Simulation summary

Li2Na2OTe (space group R3m) | MACE-MPA-0 (machine-learned potential) | volume 20 Å³/atom